Calculated properties

| crystal | symmetry | case | functional | result |
|---|---|---|---|---|
| Rb2MnI6 | Fm-3m | - | PBEsol+U+SOC | calculated band gap 0.00 eV |
| scheelite-type strontium molybdate | - | Pd_Mo, 1 out of 4 | HSE06 | calculated largest spacing between adjacent energy levels near the Fermi level 2.449 eV; calculated highest occupied to lowest unoccupied eigenvalue gap 2.449 eV |
| BaPt2As2 | I4/mmm | Ge_As, 1 out of 10 | vdW-DF-cx | near-Fermi-level density of states (DOS, window half-width ≈ 0.4 eV) 0.452 states/eV per atom |
| LaCoGe2 | - | (001) film, about 8 Å thick, with Fe for the outermost Co | PBEsol | near-Fermi-level density of states (DOS, window half-width ≈ 0.2 eV) 0.644 states/eV per atom; spin polarization ratio near the Fermi energy -8.84 %; maximum local spin moment 2.259 Bohr magnetons |